Simulation summary

Formula; Symmetry; Functional; Drude plasma frequency [eV]; rms electron group velocity at EF [×10⁵ m/s]; Electrical resistivity times electron MFP [×10⁻¹⁶ Ω m²]; Minimum plasma energy ħω_p [eV]; ħω_p (max) [eV]; Electrical resistivity times electron mean free path (ρ·λ) for transport along the best axis [×10⁻¹⁶ Ω m²]
Pt6AlSn; P4/mmm, #123; r²SCAN; 2.78; 3.06; 20.9; 2.69; 2.82; 20.3